First-principles data

* amorphous ternary oxide containing indium and gallium in a mole ratio of 1 to 5, metal atom (of those within 4 Å) whose 1s level changes most at an O vacancy (charge +2): HSE06 ΔSCF on r²SCAN geometries (remark: not checked against measurements; a learned potential made the glass; without the cell's charged background, about 0.2 eV higher per unit of positive charge; some sites include a lasting rearrangement of the glass) mean Ga 2p core-level binding-energy shift over 6 Ga sites (relative to the Ga mean in the defect-free film) 0.62 eV, Ga 2p XPS binding-energy shift from the element's average in the defect-free film (lowest of 6 sites occupied by Ga) 0.08 eV, Ga 2p core-level binding energy shift relative to the Ga average in the defect-free film (maximum over 6 sites where the atom is Ga) 0.92 eV
* O vacancy with added NH near the interface of amorphous Al₂O₃ on amorphous In₃GaZn₂O₈, 0.4 Å from interface 1 on the amorphous Al₂O₃ side: r²SCAN (remark: one site in one model; a lower structure may be missing; not checked against measurements) passivation reaction energy (exothermic negative), chemical potentials from N₂ and H₂ molecules, Fermi level at midgap of amorphous In₃GaZn₂O₈ 2.09 eV, E_pass for NH₃ passivation with H₂ evolution, negative if exothermic, EF = midgap of amorphous In₃GaZn₂O₈ 3.08 eV